When H at an interstitial site in amorphous In-Ga oxide (In:Ga = 1:5 at. ratio) (site average) is calculated with HSE06 (relaxed in HSE06) + transition-state theory with r2SCAN prefactors (remark: a learned potential made the glass; not checked against measurements), the lg(k/s⁻¹) of the lowest-barrier H⁺ hop to a different O at 100 °C, charge state +1 is 3.0, the lg(k/s⁻¹) of the lowest-barrier H⁺ hop to a different O at 250 °C, charge state +1 is 5.9 and the lg(k/s⁻¹) of the lowest-barrier H⁺ hop to a different O at 400 °C, charge state +1 is 7.5.
We ran HISS + transition-state theory with r2SCAN prefactors on H at an interstitial site in amorphous In-Ga oxide (In:Ga = 3:1 at. ratio) (site average) (remark: a learned potential made the glass; not checked against measurements) and found that its lg(k/s⁻¹) of the lowest-barrier H⁺ hop to a different O at 100 °C, charge state +1 is 5.6, its lg(k/s⁻¹) of the lowest-barrier H⁺ hop to a different O at 250 °C, charge state +1 is 7.3 and its lg(k/s⁻¹) of the lowest-barrier H⁺ hop to a different O at 400 °C, charge state +1 is 8.6.
When an O vacancy holding two H in amorphous In-Ga oxide (In:Ga = 2:1) (site average) is calculated with HSE06 (relaxed in HSE06) + transition-state theory with r2SCAN prefactors (remark: a learned potential made the glass; not checked against measurements; in r2SCAN it would probably ionise first at most sites), the order of magnitude (log10) of the per-second rate of the lowest-barrier H hop among the metals at 100 °C, charge state 0 is 0.8, the order of magnitude (log10) of the per-second rate of the lowest-barrier H hop among the metals at 250 °C, charge state 0 is 4.4 and the order of magnitude (log10) of the per-second rate of the lowest-barrier H hop among the metals at 400 °C, charge state 0 is 6.3.
When interstitial H in amorphous Ga-Zn oxide (Ga:Zn = 1:1) (mean over sites) is calculated with HSE06 (relaxed in HSE06) + transition-state theory with r2SCAN prefactors (remark: a learned potential made the glass; not checked against measurements; in r2SCAN it would probably ionise first at some sites; a larger cell would probably lower r2SCAN's barrier at some sites), the log10 rate constant (s⁻¹) at 100 °C for transfer of H from metal to oxygen forming OH, lowest-barrier path, charge state -1 is -4.1, the log10 rate constant (s⁻¹) at 250 °C for transfer of H from metal to oxygen forming OH, lowest-barrier path, charge state -1 is 0.9 and the log10 rate constant (s⁻¹) at 400 °C for transfer of H from metal to oxygen forming OH, lowest-barrier path, charge state -1 is 3.7.
When H at an interstitial site in amorphous Ga-Zn oxide (Ga:Zn = 2:1 at. ratio) (site average) is calculated with HSE06 + transition-state theory with r2SCAN prefactors (remark: a learned potential made the glass; not checked against measurements), the log10 rate constant (s⁻¹) at 100 °C for transfer of H from metal to oxygen forming OH, lowest-barrier path, charge state -1 is -7.2, the log10 rate constant (s⁻¹) at 250 °C for transfer of H from metal to oxygen forming OH, lowest-barrier path, charge state -1 is -1.4 and the log10 rate constant (s⁻¹) at 400 °C for transfer of H from metal to oxygen forming OH, lowest-barrier path, charge state -1 is 1.9.
When the H2 interstitial in melt-quenched amorphous InGaZnO4 (quench rate: 3 K/ps) (mean over sites next to voids) is calculated with r2SCAN + transition-state theory (remark: a learned potential made the glass; not checked against measurements), the log10 of the per-second rate of H2 relocation over the lowest barrier, 0 charge state, 100 °C is -0.3, the log10 of the per-second rate of H2 relocation over the lowest barrier, 0 charge state, 250 °C is 3.3 and the log10 of the per-second rate of H2 relocation over the lowest barrier, 0 charge state, 400 °C is 5.3.
We ran HSE06 (relaxed in HSE06) + transition-state theory with r2SCAN prefactors on an interstitial H2 molecule in amorphous In-Ga-Zn oxide (In:Ga:Zn = 5:1:3) (mean over sites next to voids) (remark: a learned potential made the glass; not checked against measurements) and found that its log10 of the per-second rate of H2 relocation over the lowest barrier, 0 charge state, 100 °C is -4.1, its log10 of the per-second rate of H2 relocation over the lowest barrier, 0 charge state, 250 °C is 0.7 and its log10 of the per-second rate of H2 relocation over the lowest barrier, 0 charge state, 400 °C is 3.3.
When O-site vacancy in the amorphous phase of Ga2O3 (site average) is calculated with r2SCAN + transition-state theory (remark: a learned potential made the glass; not checked against measurements), the log10 of the vacancy hop rate (s⁻¹), lowest-barrier hop, charge state +2, 100 °C is 5.2, the log10 of the vacancy hop rate (s⁻¹), lowest-barrier hop, charge state +2, 250 °C is 7.4 and the log10 of the vacancy hop rate (s⁻¹), lowest-barrier hop, charge state +2, 400 °C is 8.7.
When a V_O+2H complex in a-In2O3 (site average) is calculated with r2SCAN + transition-state theory (remark: a learned potential made the glass; not checked against measurements; in r2SCAN it would probably ionise first at some sites), the common logarithm of the lowest-barrier rate per second for one of two metal-bound H moving to form a hydroxyl, the other H staying on metal, q = 0, 100 °C is -1.9, the common logarithm of the lowest-barrier rate per second for one of two metal-bound H moving to form a hydroxyl, the other H staying on metal, q = 0, 250 °C is 2.4 and the common logarithm of the lowest-barrier rate per second for one of two metal-bound H moving to form a hydroxyl, the other H staying on metal, q = 0, 400 °C is 4.9.
When interstitial H in amorphous In-Ga-Zn-O with an In:Ga:Zn atomic ratio of 3:1:2 (site average) is calculated with DD-PBE0 + transition-state theory with r2SCAN prefactors (remark: a learned potential made the glass; not checked against measurements), the lg(k/s⁻¹) of the lowest-barrier H⁺ hop to a different O at 100 °C, charge state +1 is 4.3, the lg(k/s⁻¹) of the lowest-barrier H⁺ hop to a different O at 250 °C, charge state +1 is 6.7 and the lg(k/s⁻¹) of the lowest-barrier H⁺ hop to a different O at 400 °C, charge state +1 is 8.1.